DFT results

compound & symmetry & method & remark & electron effective mass m* [m0] \\
\hline
Hf4ZrS4Se6 & Cm & rVV10 & doubtful & 0.59 \\